{"compound": "HfZrSi2", "space_group": "P21/m", "method": "PET-OMAD-S (machine-learned potential)", "configurational energy (Pmn21 ordering taken as zero) [meV/atom]": 1.902}
{"compound": "InGaP2", "space_group": "Amm2", "method": "PW91", "remark": "doubtful: it includes the strain energy of another functional's geometry", "configurational energy (Pmn21 ordering taken as zero) [meV/atom]": 7.504}
{"compound": "ordered GeS0.5Se0.5", "space_group": "P2_1/m", "method": "PW91", "remark": "doubtful: it includes the strain energy of another functional's geometry", "configurational energy (Pmn21 ordering taken as zero) [meV/atom]": -0.516}
{"compound": "TiVO4", "space_group": "I41md", "method": "SevenNet-0 (machine-learned potential)", "configurational energy (Pmn21 ordering taken as zero) [meV/atom]": 3.883}
{"compound": "Sn2SSe", "space_group": "P21/c", "method": "PBEsol", "configurational energy (Pmn21 ordering taken as zero) [meV/atom]": -0.276}
{"compound": "FeNiB2", "space_group": "P2_1/c", "method": "MACE-MPA-0 (machine-learned potential)", "configurational energy (Pmn21 ordering taken as zero) [meV/atom]": -0.815}
{"compound": "ordered Hf0.5Ti0.5O2", "space_group": "Pmma", "system": "ordered, space group Pmma, 100% unlike pairs", "method": "PET-OMAD-S (machine-learned potential)", "configurational energy (Pmn21 ordering taken as zero) [meV/atom]": 6.642}
{"compound": "ordered Ga0.5Al0.5As", "space_group": "Cm", "system": "P3m1 ordered phase", "method": "r2SCAN+D3(BJ)", "remark": "doubtful: it includes the strain energy of another functional's geometry", "configurational energy (Pmn21 ordering taken as zero) [meV/atom]": -0.176}
{"compound": "ordered WSe1.5Te0.5", "space_group": "P2_1/m", "method": "HSEsol", "remark": "doubtful: it includes the strain energy of another functional's geometry", "configurational energy (Pmn21 ordering taken as zero) [meV/atom]": -0.230}
{"compound": "ordered Mg0.5Zn0.5O", "space_group": "Cm", "system": "ordered, space group Cm, 54% unlike pairs", "method": "MACE-MPA-0+D3(BJ) (machine-learned potential)", "configurational energy (Pmn21 ordering taken as zero) [meV/atom]": -0.132}